Simulation summary

formula & case & functional & remark & result \\
\hline
clean (111) surface of copper & reaction [C8H18O3P]* + Ru(tmm)(CO)3 → [C8H18O3P]Ru(tmm)(CO)2* + CO (Ru(tmm)(CO)3 = tricarbonyl(trimethylenemethane)ruthenium) at a full inhibitor layer of octylphosphonic acid (bound by OctPO3H2 → PC8H18O3* + ½ H2; 5.4 per nm²), less one molecule per cell,, in-plane cell area 1.48 nm², pressure of the gas 10 Pa & transition-state theory on optB88-vdW//r2SCAN+rVV10 & not checked against measurements; from a constrained structure, not a true saddle; its electronic state is in doubt; the reference layer relaxed to a lower form; with estimated vibrations & Arrhenius Ea of the reaction from the adsorbed state at 250 °C 4.08 eV; common logarithm of the forward reaction rate coefficient (per second, from the adsorbed state) at 250 °C -26.7; log10 of the reaction probability at 250 °C -40.3 \\
methylated amorphous SiO2 (a model of SiOCH), with 2.8 Si-CH3 and 1.4 OH per nm², carrying the product of O-H* + CoCp2 → O-Co(C5H5)* + CpH & H2 adsorbed, supercell area of 1.45 nm² & r2SCAN+rVV10 & not checked against measurements; one patch of a glass that a learned potential made; the precursor's own reaction is doubtful; the slab may have a lower form & adsorption energy for molecular (undissociated) adsorption, negative if favourable -0.33 eV \\